1. tetragonal (P42/nmc) ZrO2 with Nb on 3.12% of the cation sites and N on 1.56% of the anion sites, stress-free, one quasi-random Zr31NbO63N cell: r2SCAN+rVV10 average Bader charge per Nb atom 2.72 e, average Bader charge per Zr atom 2.70 e, average Bader charge per O atom -1.34 e, average Bader charge per N atom -1.55 e